Computed values

* V_In–3H complex near the interface of a-HfO<sub>2</sub> on a-In<sub>2</sub>O<sub>3</sub>, within non-crystalline In<sub>2</sub>O<sub>3</sub>, 3.0 Å from interface no. 1: HSE06 (remark: one site in one model) spin-only total magnetic moment of the supercell, charge state +6 0.00 μ_B
* interstitial O near the Al<sub>2</sub>O<sub>3</sub>/GaN(0001) interface, 3.8 Å into the amorphous Al2O3 from interface 1, the Ga face, (0001), of GaN against Al2O3, bonded to 2 Al + 1 Ga at charge 0, bonded to 2 Al + 1 Ga at charge -2: HSE06 (remark: one site in one model; the defect moves or rebonds away from this site) spin-only total magnetic moment of the supercell, charge state 0 0.00 μ_B, minimum bond length at the O atom (O–Al bond), charge state 0 1.810 Å, IAO charge of the O atom, charge state 0 -0.82 e
* W-on-Hf substitution near the interface between an amorphous HfO<sub>2</sub> overlayer and a WS<sub>2</sub> monolayer, interface 1, depth 2.8 Å into a-HfO<sub>2</sub>, 6 oxygen neighbors: HSE06+D3(BJ) (remark: one site in one model) spin-only total magnetic moment of the supercell, charge state 0 0.00 μ_B, minimum bond length at the W atom (W–O bond), charge state 0 1.775 Å, IAO charge of the W atom, charge state 0 1.54 e
* Si vacancy near the interface of nitrided SiO2 on Si(110), Si side of interface 1, 8.4 Å in, site bound to 4 Si: HSE06 (remark: one site in one model) spin-only total magnetic moment of the supercell, charge state +1 1 μ_B, shortest Si···Si separation across the vacancy, charge state +1 3.08 Å, Hirshfeld spin on the main spin-bearing atom, Si, q = +1 0.43 μ_B
* free-standing graphene with a divacancy whose 4 rim atoms each carry one H, sheet cell of 74 atoms, periodically repeated: r2SCAN+rVV10 magnetic moment from the integrated net spin density 0.00 μ_B, radius of the widest straight channel through the sheet (to the nuclei) 1.35 Å, out-of-plane buckling 1.18 Å, largest displacement of an atom as the defect relaxes 1.49 Å
* an N vacancy with added H near the interface of pseudomorphic Al0.25Ga0.75N on GaN(0001), 1.6 Å into the Al0.25Ga0.75N from interface 2, the N face, (000-1), of GaN against Al0.25Ga0.75N: HSE06 (remark: one site in one model; the passivant doesn't stay bonded at the defect) spin-only total magnetic moment of the supercell, charge state +2 0.00 μ_B, IAO charge of the H atom, charge state +2 -0.20 e
* Si vacancy near the interface of an Al<sub>2</sub>O<sub>3</sub> layer on 4H-SiC(0001), site bound to 4 C in 4H-SiC, 4.0 Å from interface 2, where its (000-1) carbon face meets Al<sub>2</sub>O<sub>3</sub>: HSE06 (remark: one site in one model; the defect moves or rebonds away from this site) spin-only total magnetic moment of the supercell, charge state +2 0.00 μ_B, shortest C···C separation across the vacancy, charge state +2 1.52 Å
* In interstitial near the amorphous Al<sub>2</sub>O<sub>3</sub>/amorphous InGaZn<sub>4</sub>O<sub>7</sub> interface, 4.6 Å into the amorphous Al2O3 from interface 1, bonded to 5 O at charge +3, bonded to 1 Al + 3 O at charge +1: HSE06 (remark: one site in one model) spin-only total magnetic moment of the supercell, charge state +2 1 μ_B, minimum bond length at the In atom (In–O bond), charge state +2 2.078 Å, IAO charge of the In atom, charge state +2 0.99 e, Hirshfeld spin on the main spin-bearing atom, In, q = +2 0.46 μ_B
* an As vacancy near the interface of pseudomorphic In0.5Al0.5As on In0.5Ga0.5As(001), 0.7 Å into the In0.5Ga0.5As from interface 1, at a site bonded to 1 Al + 1 Ga + 2 In: HSE06 (remark: one site in one model) spin-only total magnetic moment of the supercell, charge state 0 1 μ_B, shortest In···In separation across the vacancy, charge state 0 3.02 Å, Hirshfeld spin on the main spin-bearing atom, Ga, q = 0 0.34 μ_B
* arsenic vacancy near the interface between Al<sub>2</sub>O<sub>3</sub> and Ga-terminated GaAs(001), distance into GaAs from interface 1 of 7.6 Å, interface 1 being the upper (001) face of GaAs with cation termination, against Al<sub>2</sub>O<sub>3</sub>, neighbours 4 Ga: HSE06 (remark: one site in one model; the defect moves or rebonds away from this site) spin-only total magnetic moment of the supercell, charge state -3 0.00 μ_B, shortest Ga···Ga separation across the vacancy, charge state -3 2.41 Å
* interstitial hydrogen close to the interface of o-HfO<sub>2</sub>(100) with amorphous SiO<sub>2</sub>, 4.0 Å into orthorhombic HfO<sub>2</sub> from interface 2, bonded to 1 O in charge state +1 and to 3 Hf in charge state -1: HSE06 (remark: one site in one model; the H stays a proton, with its electrons on the stack's own atoms) spin-only total magnetic moment of the supercell, charge state 0 1 μ_B, minimum bond length at the H atom (H–O bond), charge state 0 0.968 Å, IAO charge of the H atom, charge state 0 0.35 e, Hirshfeld spin on the main spin-bearing atom, Hf, q = 0 0.33 μ_B
* N_O defect near the interface of SiO<sub>2</sub> with the polar faces of GaN, 1.3 Å deep in a-SiO<sub>2</sub> on Ga-face GaN (0001), interface 1, 1 Ga + 1 Si neighbours: HSE06 (remark: one site in one model) spin-only total magnetic moment of the supercell, charge state -1 0.00 μ_B, minimum bond length at the N atom (N–Si bond), charge state -1 1.716 Å, IAO charge of the N atom, charge state -1 -0.97 e
* near-interface In_P in the Al<sub>2</sub>O<sub>3</sub>/In-terminated InP(001) system, 7.8 Å into the InP from interface 2, the lower cation-terminated (001) face of InP against Al2O3, at a site bonded to 4 In: HSE06 (remark: one site in one model) spin-only total magnetic moment of the supercell, charge state -1 1 μ_B, nearest-neighbour distance of the In atom (In–In), q = -1 2.670 Å, IAO charge of the In atom, charge state -1 -0.31 e, Hirshfeld spin on the main spin-bearing atom, In, q = -1 0.26 μ_B
* Ga-site vacancy close to the Al<sub>2</sub>SiO<sub>5</sub>/GaN(0001) interface, GaN (0001) Ga-face against Al<sub>2</sub>SiO<sub>5</sub>, interface 1, 0.8 Å into GaN, site bonded to 3 N + 1 O: HSE06 (remark: one site in one model; a broken-symmetry spin state) spin-only total magnetic moment of the supercell, charge state 0 1 μ_B, min. O-N distance across vacancy (charge state 0) 3.18 Å, Hirshfeld spin on the main spin-bearing atom, N, q = 0 0.78 μ_B
* N vacancy with added F near the interface of SiO<sub>2</sub> on the polar faces of Al<sub>0.25</sub>Ga<sub>0.75</sub>N, 1.3 Å deep in Al<sub>0.25</sub>Ga<sub>0.75</sub>N, measured from interface 1, its cation face (0001) adjoining SiO<sub>2</sub>: HSE06 (remark: one site in one model; the defect moves or rebonds away from this site) spin-only total magnetic moment of the supercell, charge state +2 0.00 μ_B, minimum bond length at the F atom (F–Al bond), charge state +2 1.843 Å, IAO charge of the F atom, charge state +2 -0.48 e
* Si-site vacancy close to the interface of a HfO<sub>2</sub>/SiO<sub>2</sub> bilayer on Si(001), Si side of interface 1 (upper Si(001) face adjoining SiO<sub>2</sub>), depth 3.0 Å, site with 4 Si neighbors: HSE06 (remark: one site in one model) spin-only total magnetic moment of the supercell, charge state 0 0.00 μ_B, shortest Si···Si separation across the vacancy, charge state 0 2.84 Å
* oxygen vacancy near the HfO<sub>2</sub>/GaAs(110) interface, depth 2.0 Å into a-HfO<sub>2</sub> above interface 1, the upper GaAs(110) face, bonded to 3 Hf: HSE06 (remark: one site in one model) spin-only total magnetic moment of the supercell, charge state -1 1 μ_B, shortest Hf···Hf separation across the vacancy, charge state -1 3.12 Å, Hirshfeld spin on the main spin-bearing atom, Hf, q = -1 0.44 μ_B
* H interstitial near the Al<sub>2</sub>O<sub>3</sub>–Si(001) interface, 0.5 Å into the amorphous Al2O3 from interface 1, the upper (001) face of Si against Al2O3, bonded to 1 O at charge +1, bonded to 1 Al at charge -1: HSE06 (remark: one site in one model; its depth differs with its charge) spin-only total magnetic moment of the supercell, charge state +1 0.00 μ_B, minimum bond length at the H atom (H–O bond), charge state +1 1.005 Å, IAO charge of the H atom, charge state +1 0.39 e
* interstitial H near the interface of SiO2 on Ge(001), 1.0 Å into the amorphous SiO2 from interface 2, bonded to 1 O at charge +1, bonded to 1 O at charge -1: HSE06 (remark: one site in one model; the H stays a proton, with its electrons on the stack's own atoms) spin-only total magnetic moment of the supercell, charge state -1 0.00 μ_B, minimum bond length at the H atom (H–O bond), charge state -1 0.960 Å, IAO charge of the H atom, charge state -1 0.41 e
* vacant O site near the boundary between non-crystalline ZrO<sub>2</sub> and non-crystalline Al<sub>2</sub>O<sub>3</sub>, interface 1, depth 1.9 Å into a-Al<sub>2</sub>O<sub>3</sub>, 3 aluminum neighbors: HSE06 (remark: one site in one model) spin-only total magnetic moment of the supercell, charge state 0 0.00 μ_B, shortest Al···Al separation across the vacancy, charge state 0 2.50 Å
* N on O's site with added H near the interface of amorphous Al2O3 on amorphous InGaZnO4, 0.6 Å into the amorphous InGaZnO4 from interface 2: HSE06 (remark: one site in one model; the passivant doesn't stay bonded at the defect) spin-only total magnetic moment of the supercell, charge state +4 2 μ_B, Hirshfeld spin on the main spin-bearing atom, N, q = +4 1.01 μ_B
* single CO molecule on freestanding single-layer 1H-MoS<sub>2</sub> with a V_MoS6 vacancy complex (one Mo and all six neighbouring S removed), bound by physisorption: rev-vdW-DF2 on r2SCAN+rVV10 geometries (remark: the molecule can also react with the sheet) magnetic moment from the integrated net spin density 6 μ_B
* C on Si's site near the interface of SiO2 on 4H-SiC(11-20), 0.6 Å into the amorphous SiO2 from interface 2, at a site bonded to 1 C + 3 O: HSE06 (remark: one site in one model; involves a charge that breaks a bond of the interface's own) spin-only total magnetic moment of the supercell, charge state -1 1 μ_B, minimum bond length at the C atom (C–O bond), charge state -1 1.212 Å, IAO charge of the C atom, charge state -1 0.60 e, Hirshfeld spin on the main spin-bearing atom, C, q = -1 0.59 μ_B
* near-interfacial V_O defect with one H atom added, a-La<sub>2</sub>O<sub>3</sub> on a-SiO<sub>2</sub>, within non-crystalline SiO<sub>2</sub>, 6.0 Å from interface no. 1: HSE06 (remark: one site in one model) spin-only total magnetic moment of the supercell, charge state 0 1 μ_B, minimum bond length at the H atom (H–Si bond), charge state 0 1.463 Å, IAO charge of the H atom, charge state 0 -0.18 e, Hirshfeld spin on the main spin-bearing atom, Si, q = 0 0.64 μ_B